Relaxed structures from a DFT study of HCOOH adsorbed on Ru(10-15) precovered with 1.2 chd per nm²

They can include metastable forms and reference structures, such as a clean host or a free molecule. Learned potentials proposed many of the starting structures, and made any amorphous part.

A slab (C13H18O2Ru100), relaxed in rev-vdW-DF2 with the first 50 atoms held:
133
Lattice="14.2115 0 0 -6.4626 11.9131 0 0 0 25" pbc="T T F"
Ru 7.378 0.919 6
Ru 6.086 3.301 6
Ru 4.793 5.684 6
Ru 3.501 8.067 6
Ru 2.208 10.449 6
Ru 0.273 0.148 6.134
Ru -1.02 2.53 6.134
Ru -2.312 4.913 6.134
Ru -3.605 7.296 6.134
Ru -4.897 9.678 6.134
Ru 4.793 1.058 6.803
Ru 3.501 3.441 6.803
Ru 2.208 5.824 6.803
Ru 0.916 8.206 6.803
Ru -0.377 10.589 6.803
Ru 11.899 0.287 6.937
Ru 10.607 2.67 6.937
Ru 9.314 5.053 6.937
Ru 8.022 7.435 6.937
Ru 6.729 9.818 6.937
Ru 2.208 1.198 7.607
Ru 0.916 3.581 7.607
Ru -0.377 5.963 7.607
Ru -1.669 8.346 7.607
Ru -2.962 10.729 7.607
Ru 9.314 0.427 7.741
Ru 8.022 2.81 7.741
Ru 6.729 5.192 7.741
Ru 5.437 7.575 7.741
Ru 4.144 9.957 7.741
Ru -0.377 1.338 8.411
Ru -1.669 3.72 8.411
Ru -2.962 6.103 8.411
Ru -4.254 8.485 8.411
Ru -5.547 10.868 8.411
Ru 6.729 0.567 8.544
Ru 5.437 2.949 8.544
Ru 4.144 5.332 8.544
Ru 2.852 7.714 8.544
Ru 1.559 10.097 8.544
Ru 11.25 1.477 9.214
Ru 9.957 3.86 9.214
Ru 8.665 6.242 9.214
Ru 7.372 8.625 9.214
Ru 6.08 11.008 9.214
Ru 4.144 0.706 9.348
Ru 2.852 3.089 9.348
Ru 1.559 5.471 9.348
Ru 0.267 7.854 9.348
Ru -1.026 10.237 9.348
Ru 8.668 1.621 10.008
Ru 7.38 4.005 10.014
Ru 6.083 6.39 10.017
Ru 4.796 8.768 10.011
Ru 3.501 11.152 10.006
Ru 1.574 0.856 10.135
Ru 0.273 3.238 10.135
Ru -1.012 5.611 10.129
Ru -2.31 8 10.111
Ru -3.602 10.379 10.116
Ru 6.066 1.764 10.81
Ru 4.791 4.143 10.772
Ru 3.496 6.522 10.791
Ru 2.203 8.907 10.793
Ru 0.91 11.293 10.792
Ru 13.176 0.987 10.923
Ru 10.588 5.743 10.95
Ru 9.299 8.131 10.943
Ru 8.003 10.513 10.94
Ru 11.879 3.367 10.962
Ru 3.496 1.889 11.647
Ru 0.893 6.649 11.65
Ru -0.399 9.035 11.648
Ru -1.7 11.413 11.635
Ru 10.582 1.116 11.709
Ru 9.288 3.495 11.712
Ru 2.192 4.265 11.66
Ru 7.984 5.882 11.72
Ru 6.702 8.268 11.729
Ru 5.406 10.654 11.717
Ru 0.898 2 12.344
Ru -0.423 4.428 12.343
Ru -1.67 6.8 12.31
Ru -2.989 9.186 12.32
Ru -4.274 11.535 12.324
Ru 7.961 1.235 12.476
Ru 6.69 3.652 12.466
Ru 5.365 5.981 12.482
Ru 4.096 8.387 12.471
Ru 2.796 10.771 12.47
Ru 12.599 2.178 13.146
Ru 10.016 7.014 13.13
Ru 8.716 9.347 13.086
Ru 7.393 11.694 13.124
Ru 11.272 4.631 13.169
Ru 2.886 6.228 13.229
Ru 1.61 8.578 13.23
Ru 0.335 10.942 13.228
Ru 5.547 1.398 13.326
Ru 4.128 3.832 13.3
H 8.453 4.237 14.405
H 1.153 2.253 14.498
H 3.493 0.988 14.838
H 5.531 11.108 15.053
C 6.301 11.884 15.069
C 12.333 1.352 15.169
C 4.974 2.242 15.18
C -0.919 2.407 15.23
O 4.136 3.27 15.22
C 10.448 4.47 15.217
C -3.467 6.957 15.204
C 9.327 7.134 15.188
O 4.39 0.932 15.252
C 8.937 4.594 15.338
C -2.92 5.611 15.26
H 7.411 6.14 15.257
C 7.67 11.554 15.295
H 11.276 1.537 15.387
C 0.555 2.103 15.443
H -2.795 7.795 15.404
H 8.966 8.141 15.455
H -1.254 3.372 15.617
H 10.864 3.537 15.601
H -1.87 5.511 15.551
H 7.881 10.516 15.584
C 8.428 6.011 15.662
H 1.857 0.405 15.88
H 5.83 2.271 15.875
C 0.795 0.681 15.961
H 0.999 2.844 16.13
H 8.595 3.896 16.122
H 8.344 6.119 16.762
H 0.561 0.668 17.046

A slab (C13H18O2Ru100), relaxed in rev-vdW-DF2 with the first 50 atoms held:
133
Lattice="14.2115 0 0 -6.4626 11.9131 0 0 0 25" pbc="T T F"
Ru 7.378 0.919 6
Ru 6.086 3.301 6
Ru 4.793 5.684 6
Ru 3.501 8.067 6
Ru 2.208 10.449 6
Ru 0.273 0.148 6.134
Ru -1.02 2.53 6.134
Ru -2.312 4.913 6.134
Ru -3.605 7.296 6.134
Ru -4.897 9.678 6.134
Ru 4.793 1.058 6.803
Ru 3.501 3.441 6.803
Ru 2.208 5.824 6.803
Ru 0.916 8.206 6.803
Ru -0.377 10.589 6.803
Ru 11.899 0.287 6.937
Ru 10.607 2.67 6.937
Ru 9.314 5.053 6.937
Ru 8.022 7.435 6.937
Ru 6.729 9.818 6.937
Ru 2.208 1.198 7.607
Ru 0.916 3.581 7.607
Ru -0.377 5.963 7.607
Ru -1.669 8.346 7.607
Ru -2.962 10.729 7.607
Ru 9.314 0.427 7.741
Ru 8.022 2.81 7.741
Ru 6.729 5.192 7.741
Ru 5.437 7.575 7.741
Ru 4.144 9.957 7.741
Ru -0.377 1.338 8.411
Ru -1.669 3.72 8.411
Ru -2.962 6.103 8.411
Ru -4.254 8.485 8.411
Ru -5.547 10.868 8.411
Ru 6.729 0.567 8.544
Ru 5.437 2.949 8.544
Ru 4.144 5.332 8.544
Ru 2.852 7.714 8.544
Ru 1.559 10.097 8.544
Ru 11.25 1.477 9.214
Ru 9.957 3.86 9.214
Ru 8.665 6.242 9.214
Ru 7.372 8.625 9.214
Ru 6.08 11.008 9.214
Ru 4.144 0.706 9.348
Ru 2.852 3.089 9.348
Ru 1.559 5.471 9.348
Ru 0.267 7.854 9.348
Ru -1.026 10.237 9.348
Ru 8.668 1.622 10.006
Ru 7.38 4.005 10.004
Ru 6.085 6.387 10.015
Ru 4.792 8.763 10.015
Ru 3.501 11.153 10.007
Ru 1.572 0.851 10.129
Ru 0.274 3.237 10.128
Ru -1.01 5.613 10.13
Ru -2.309 7.999 10.111
Ru -3.597 10.383 10.118
Ru 6.083 1.756 10.794
Ru 4.786 4.142 10.796
Ru 3.5 6.526 10.788
Ru 2.203 8.903 10.793
Ru 0.911 11.29 10.795
Ru 13.171 0.986 10.924
Ru 10.593 5.744 10.949
Ru 9.297 8.13 10.943
Ru 8.001 10.511 10.942
Ru 11.878 3.366 10.959
Ru 2.183 4.272 11.649
Ru -0.4 9.034 11.649
Ru -1.693 11.415 11.649
Ru 10.582 1.115 11.711
Ru 3.477 1.887 11.653
Ru 9.294 3.497 11.708
Ru 7.991 5.884 11.719
Ru 0.905 6.65 11.663
Ru 6.705 8.263 11.728
Ru 5.401 10.648 11.719
Ru 0.893 2.006 12.335
Ru -0.415 4.424 12.337
Ru -1.678 6.799 12.315
Ru -2.986 9.183 12.319
Ru -4.267 11.534 12.324
Ru 7.97 1.237 12.472
Ru 6.676 3.62 12.471
Ru 5.378 6.003 12.475
Ru 4.084 8.383 12.479
Ru 2.799 10.773 12.47
Ru 10.02 7.012 13.136
Ru 8.72 9.343 13.088
Ru 7.399 11.697 13.117
Ru 5.484 1.432 13.232
Ru 12.606 2.174 13.151
Ru 4.211 3.796 13.232
Ru 11.264 4.617 13.166
Ru 1.598 8.615 13.231
Ru 0.317 10.964 13.234
Ru 2.889 6.182 13.288
H 1.201 2.356 14.418
H 8.406 4.249 14.36
H 0.493 6.257 14.403
C 6.476 11.804 15.113
C 12.451 1.254 15.184
C -0.858 2.359 15.217
C 10.403 4.367 15.194
C -3.413 6.835 15.212
C 9.391 7.075 15.215
H 5.745 10.992 15.172
C 8.899 4.552 15.308
C -2.918 5.47 15.271
H 7.436 6.158 15.288
C 7.874 11.548 15.251
H 11.39 1.396 15.416
C 0.637 2.129 15.372
O 2.643 5.917 15.414
O 0.379 6.111 15.411
H -2.705 7.644 15.409
H 10.777 3.402 15.543
H 9.077 8.09 15.506
H 8.156 10.524 15.534
H 2.07 0.516 15.607
H -1.232 3.3 15.625
H -1.883 5.327 15.588
C 8.453 5.978 15.674
C 1.01 0.715 15.834
C 1.546 5.92 15.983
H 1.058 2.873 16.073
H 8.516 3.842 16.061
H 8.388 6.059 16.778
H 0.905 0.671 16.937
H 1.472 5.755 17.069

A slab (C13H18O2Ru100), relaxed in rev-vdW-DF2 with the first 50 atoms held:
133
Lattice="14.2115 0 0 -6.4626 11.9131 0 0 0 25" pbc="T T F"
Ru 7.378 0.919 6
Ru 6.086 3.301 6
Ru 4.793 5.684 6
Ru 3.501 8.067 6
Ru 2.208 10.449 6
Ru 0.273 0.148 6.134
Ru -1.02 2.53 6.134
Ru -2.312 4.913 6.134
Ru -3.605 7.296 6.134
Ru -4.897 9.678 6.134
Ru 4.793 1.058 6.803
Ru 3.501 3.441 6.803
Ru 2.208 5.824 6.803
Ru 0.916 8.206 6.803
Ru -0.377 10.589 6.803
Ru 11.899 0.287 6.937
Ru 10.607 2.67 6.937
Ru 9.314 5.053 6.937
Ru 8.022 7.435 6.937
Ru 6.729 9.818 6.937
Ru 2.208 1.198 7.607
Ru 0.916 3.581 7.607
Ru -0.377 5.963 7.607
Ru -1.669 8.346 7.607
Ru -2.962 10.729 7.607
Ru 9.314 0.427 7.741
Ru 8.022 2.81 7.741
Ru 6.729 5.192 7.741
Ru 5.437 7.575 7.741
Ru 4.144 9.957 7.741
Ru -0.377 1.338 8.411
Ru -1.669 3.72 8.411
Ru -2.962 6.103 8.411
Ru -4.254 8.485 8.411
Ru -5.547 10.868 8.411
Ru 6.729 0.567 8.544
Ru 5.437 2.949 8.544
Ru 4.144 5.332 8.544
Ru 2.852 7.714 8.544
Ru 1.559 10.097 8.544
Ru 11.25 1.477 9.214
Ru 9.957 3.86 9.214
Ru 8.665 6.242 9.214
Ru 7.372 8.625 9.214
Ru 6.08 11.008 9.214
Ru 4.144 0.706 9.348
Ru 2.852 3.089 9.348
Ru 1.559 5.471 9.348
Ru 0.267 7.854 9.348
Ru -1.026 10.237 9.348
Ru 8.665 1.618 10.01
Ru 7.371 4.001 10.015
Ru 6.087 6.388 10.016
Ru 4.793 8.766 10.007
Ru 3.501 11.153 10.008
Ru 1.572 0.854 10.129
Ru 0.272 3.24 10.13
Ru -1.012 5.611 10.129
Ru -2.309 8 10.112
Ru -3.593 10.382 10.123
Ru 6.085 1.758 10.769
Ru 4.788 4.137 10.802
Ru 3.495 6.517 10.788
Ru 2.203 8.908 10.793
Ru 0.913 11.292 10.792
Ru 13.174 0.986 10.921
Ru 10.592 5.743 10.948
Ru 9.3 8.131 10.943
Ru 8.004 10.514 10.94
Ru 11.877 3.364 10.959
Ru 3.489 1.885 11.638
Ru 0.899 6.648 11.65
Ru 10.58 1.115 11.711
Ru 9.283 3.494 11.711
Ru 2.182 4.257 11.665
Ru 7.988 5.875 11.722
Ru 6.706 8.262 11.73
Ru -0.403 9.04 11.653
Ru 5.404 10.653 11.716
Ru -1.685 11.428 11.65
Ru 0.894 2.008 12.334
Ru -0.419 4.424 12.339
Ru -1.672 6.8 12.311
Ru -2.989 9.182 12.323
Ru -4.269 11.536 12.325
Ru 7.95 1.237 12.476
Ru 6.687 3.616 12.47
Ru 5.399 6.033 12.468
Ru 4.092 8.389 12.471
Ru 2.803 10.768 12.47
Ru 12.596 2.169 13.149
Ru 10.023 7.011 13.136
Ru 8.72 9.346 13.084
Ru 7.398 11.697 13.114
Ru 11.268 4.618 13.165
Ru 2.886 6.215 13.223
Ru 1.608 8.586 13.229
Ru 0.339 10.946 13.23
Ru 5.466 1.381 13.29
Ru 4.136 3.858 13.328
H 1.152 2.336 14.444
H 8.447 4.24 14.407
C 4.287 2.686 15.101
H 5.718 10.963 15.139
C 6.445 11.778 15.097
C 12.413 1.226 15.173
C -0.901 2.332 15.229
C 10.454 4.388 15.208
C -3.386 6.862 15.202
C 9.416 7.086 15.22
O 5.134 1.688 15.262
C 8.949 4.559 15.345
C -2.876 5.501 15.259
H 7.473 6.16 15.323
C 7.842 11.527 15.254
H 11.349 1.361 15.391
C 0.593 2.108 15.399
H -2.686 7.68 15.389
H 3.257 2.543 15.469
O 4.722 3.988 15.533
H 5.705 3.984 15.492
H 9.094 8.099 15.506
H 8.125 10.502 15.535
H -1.281 3.267 15.644
H 10.839 3.432 15.567
H -1.832 5.369 15.559
H 2.028 0.491 15.652
C 8.494 5.986 15.704
C 0.964 0.693 15.859
H 0.996 2.859 16.102
H 8.593 3.854 16.118
H 8.442 6.079 16.806
H 0.841 0.642 16.96

A slab (C13H18O2Ru100), relaxed in rev-vdW-DF2 with the first 50 atoms held:
133
Lattice="14.2115 0 0 -6.4626 11.9131 0 0 0 25" pbc="T T F"
Ru 7.378 0.919 6
Ru 6.086 3.301 6
Ru 4.793 5.684 6
Ru 3.501 8.067 6
Ru 2.208 10.449 6
Ru 0.273 0.148 6.134
Ru -1.02 2.53 6.134
Ru -2.312 4.913 6.134
Ru -3.605 7.296 6.134
Ru -4.897 9.678 6.134
Ru 4.793 1.058 6.803
Ru 3.501 3.441 6.803
Ru 2.208 5.824 6.803
Ru 0.916 8.206 6.803
Ru -0.377 10.589 6.803
Ru 11.899 0.287 6.937
Ru 10.607 2.67 6.937
Ru 9.314 5.053 6.937
Ru 8.022 7.435 6.937
Ru 6.729 9.818 6.937
Ru 2.208 1.198 7.607
Ru 0.916 3.581 7.607
Ru -0.377 5.963 7.607
Ru -1.669 8.346 7.607
Ru -2.962 10.729 7.607
Ru 9.314 0.427 7.741
Ru 8.022 2.81 7.741
Ru 6.729 5.192 7.741
Ru 5.437 7.575 7.741
Ru 4.144 9.957 7.741
Ru -0.377 1.338 8.411
Ru -1.669 3.72 8.411
Ru -2.962 6.103 8.411
Ru -4.254 8.485 8.411
Ru -5.547 10.868 8.411
Ru 6.729 0.567 8.544
Ru 5.437 2.949 8.544
Ru 4.144 5.332 8.544
Ru 2.852 7.714 8.544
Ru 1.559 10.097 8.544
Ru 11.25 1.477 9.214
Ru 9.957 3.86 9.214
Ru 8.665 6.242 9.214
Ru 7.372 8.625 9.214
Ru 6.08 11.008 9.214
Ru 4.144 0.706 9.348
Ru 2.852 3.089 9.348
Ru 1.559 5.471 9.348
Ru 0.267 7.854 9.348
Ru -1.026 10.237 9.348
Ru 8.665 1.62 10.011
Ru 7.38 4.005 10.003
Ru 6.089 6.389 10.012
Ru 4.796 8.765 10.009
Ru 3.496 11.151 10.014
Ru 1.571 0.852 10.126
Ru 0.272 3.237 10.127
Ru -1.011 5.61 10.129
Ru -2.306 7.998 10.111
Ru -3.595 10.385 10.121
Ru 6.083 1.755 10.793
Ru 4.787 4.141 10.797
Ru 3.496 6.521 10.795
Ru 2.2 8.907 10.794
Ru 0.914 11.292 10.79
Ru 13.17 0.984 10.923
Ru 10.593 5.744 10.95
Ru 9.3 8.129 10.941
Ru 8 10.511 10.942
Ru 11.876 3.364 10.96
Ru 0.893 6.654 11.646
Ru -0.393 9.043 11.645
Ru 10.578 1.114 11.711
Ru 3.477 1.886 11.653
Ru 9.293 3.496 11.71
Ru 2.178 4.264 11.655
Ru 7.995 5.882 11.718
Ru 6.706 8.263 11.731
Ru 5.398 10.649 11.72
Ru -1.681 11.411 11.666
Ru 0.893 2.008 12.333
Ru -0.415 4.426 12.335
Ru -1.672 6.799 12.312
Ru -2.982 9.182 12.316
Ru -4.274 11.533 12.325
Ru 7.961 1.232 12.478
Ru 6.676 3.626 12.471
Ru 5.383 6.008 12.474
Ru 4.092 8.384 12.472
Ru 2.788 10.763 12.477
Ru 12.601 2.171 13.15
Ru 10.032 7.018 13.136
Ru 8.722 9.343 13.085
Ru 7.399 11.698 13.116
Ru 5.471 1.466 13.23
Ru 4.198 3.822 13.235
Ru 11.279 4.62 13.167
Ru 2.896 6.194 13.233
Ru 1.625 8.557 13.234
Ru 0.305 10.958 13.294
H 1.195 2.345 14.394
H 8.475 4.272 14.404
H -2.229 10.819 14.385
C 6.484 11.8 15.115
C 12.454 1.25 15.183
C -0.859 2.358 15.212
C 10.48 4.402 15.216
C -3.361 6.876 15.192
C 9.44 7.101 15.223
H 5.758 10.985 15.176
C 8.975 4.577 15.346
C -2.85 5.515 15.255
C 7.884 11.552 15.253
H 11.394 1.388 15.419
C 0.637 2.135 15.357
H 7.496 6.168 15.356
H -2.66 7.696 15.37
O -2.315 10.665 15.391
O -0.037 10.662 15.397
H -1.804 5.385 15.549
H 9.123 8.117 15.508
H 8.175 10.531 15.537
H 2.074 0.53 15.62
H -1.232 3.296 15.625
H 10.867 3.449 15.581
C 8.525 6 15.716
C 1.012 0.728 15.833
H 1.064 2.896 16.033
C -1.134 10.567 15.959
H 8.605 3.866 16.105
H 8.49 6.09 16.82
H 0.897 0.692 16.936
H -1.196 10.381 17.043
